Computed values

ZnHg₃MgTe₅ in Imm2, orthorhombic, -1.5% biaxial strain in the (100) plane by PBEsol -> volume 32.4 A^3/atom